Compound	Space group	Case	experimental value	Method	Result
Co4SiGe	P-6m2	-	-	PBEsol	electronic density of states near the Fermi level (within about 0.2 eV) 0.977 states/eV per atom
potassium tellurite	P-3	(0001) plane strained biaxially by -1.5%	-	HSE06@PBE	theoretical energy band gap 4.73 eV
WZrS3Se	P3m1	(0001) plane strained biaxially by +2.4%	-	optB88-vdW	theoretical energy band gap 0.00 eV
Ba4HfO6 (barium hafnium oxide)	R-3c	+1% biaxial strain in (0001), no Poisson relaxation	-	PBE	mean in-plane stress σ∥ (positive = tensile) 1.656 GPa
Pb3SSe2	Immm	-	-	PBE	mass density 7.728 g/cm3; average distance from each atom to its closest neighbor 3.047 Å; unit-cell parameter a 4.343 Å; b 6.156 Å; c-axis length 13.04 Å; average distance from the Pb site to its 6 nearest neighbors 3.075 Å
intermetallic Gd2AuSn4	P-4m2	-	-	PW91	electronic density of states near the Fermi level (within about 0.2 eV) 0.446 states/eV per atom; electron spin polarization in an energy window around EF -3.22 %; max. atomic spin moment ms 7.135 Bohr magnetons
LaNi2Ge2	I4/mmm	-	a = 4.187, c = 9.918 Å (CeAl2Ga2 type)	PBEsol	unit-cell parameter a 4.154 Å; c-axis length 9.785 Å; mass density 7.900 g/cm3; average distance from each atom to its closest neighbor 2.533 Å; minimum first-shell distance around Ni 2.364 Å; maximum first-shell bond length around nickel 2.364 Å
Na2Cu2WO6	C2/m	-	-	r2SCAN+rVV10	effective mass of electrons 4.73 m_0
tin dioxide	P42/mnm	with the lattice vectors of PbO2	unstrained SnO2 (rutile, P42/mnm): Poisson's ratio = 0.294 (298 K, Hill average from single-crystal constants, ultrasonic pulse), longitudinal speed of sound = 6.91 km/s (polycrystal), transverse speed of sound = 3.818 km/s (298 K, Hill average from single-crystal constants, ultrasonic pulse), Debye temperature = 554.8 K (298 K, from elastic constants, Hill average of measured single-crystal constants)	PBE	elastic modulus C44 53.86 GPa; Poisson's ratio νH in the Hill approximation 0.153; longitudinal wave velocity of the polycrystalline aggregate 4.819 km/s; isotropic aggregate VS 3.085 km/s; ΘD (elastic) 410.7 K
Ba2RuTaO6 (barium ruthenium tantalum oxide)	P4/mmm	-	-	LDA	magnetic moment 0.08 μB per atom
WReO6	-	sheet, +1.2% biaxial strain in its plane	-	r²SCAN	strain energy per atom 5.342 meV/atom; mean normal membrane stress (tension positive) 4.023 N/m
TiWGe (titanium tungsten germanide)	P-62m	-	-	LDA	electronic density of states near the Fermi level (within about 0.2 eV) 0.895 states/eV per atom